formula, symmetry, functional, result
Rh3Fe2Mg, "P4/mmm, No. 123", r2SCAN, N_3d(EF) of Fe in states/(eV·Fe atom) 0.057; N_4d(EF) of Rh in states/(eV·Rh atom) 0.089
AgNaRbP, "P2_1/m, No. 11", r2SCAN+rVV10, splitting of the top two valence bands 0.00 eV